Computed values

| crystal | symmetry | case | theory | remark | result |
|---|---|---|---|---|---|
| CoBa2N2 | - | (001)-oriented slab, film thickness ~13 Å, plane indexed on the ordered lattice, O replacing the outermost N atoms | LDA | - | mean density of states in a window of roughly ±0.2 eV centred on EF 0.236 states/eV per atom; spin polarisation in the vicinity of the Fermi level -46.80 %; largest atomic spin magnetic moment 1.469 Bohr magnetons |
| Cd2La2AgKF12 | P-6, #174 | - | HSE | - | calculated E_gap 4.9 eV |
| Cu2Ag7 | C2/m, #12 | Cu_Ag^{0} (site 2 of 4), 36-atom simulation cell | BEEF-vdW | - | mean density of states in a window of roughly ±0.4 eV centred on EF 0.278 states/eV per atom |
| Mo2Ta2SSe6I | Cm, #8 | long dopant–dopant distance | HSE06+D3(BJ) | doubtful: it includes the strain energy of another functional's geometry | defect pairing energy (negative when pairing is favourable) 0.175 eV |
| Fe8Si(101) surface | I4/mmm, #139 | 12.5 Å thick film | GGA-PBEsol | - | work function Φ 4.3 eV |
| Ti6C2O | P42/mnm, #136 | - | GGA-PBEsol | - | C33 405.6 GPa; C44 123.8 GPa; VRH Poisson's ratio 0.248; polycrystalline P-wave velocity 8.615 km/s; polycrystalline shear wave velocity 4.987 km/s; θD from the mean sound velocity 710.1 K |
| Zn2MgBa | R-3m, #166 | - | r2SCAN+SOC | doubtful: it includes the strain energy of another functional's geometry | formation enthalpy -0.2 eV/atom |
| MgHfZrAg | P4mm | - | MACE-MPA-0 (machine-learned potential) | - | C44 57.57 GPa; VRH Poisson's ratio 0.273; polycrystalline P-wave velocity 4.007 km/s; polycrystalline shear wave velocity 2.239 km/s; θD from the mean sound velocity 268.3 K |
| In4Pd3Pt | R3, #146 | V_Pt^{0}, 32 atoms per supercell, pure elements as reference | vdW-DF | doubtful: it includes the strain energy of another functional's geometry | formation energy E_f 0.6 eV |
| GaPd2La(10-10) surface | P63/mmc, #194 | 11.4 Å thick film | LDA | - | calculated E_gap 0.0 eV |
| ThFe4P12 | Im-3 | neutral Fe vacancy, 34-atom cell | HSE | - | calculated max. energy gap near EF 0.568 eV; calculated ε(lowest unoccupied) − ε(highest occupied) 0.000 eV |
| Bi4Ni(101) surface | P4/nbm, #125 | 9.0 Å thick film | PET-OMat-S (machine-learned potential) | - | surface energy per unit area 0.3 J m-2 |